Simulation summary

According to DFT (PBE), TaV₂CN₂ (No. 156) (remark: doubtful: it includes the strain energy of another functional's geometry) has an E_f of -0.75 eV atom⁻¹.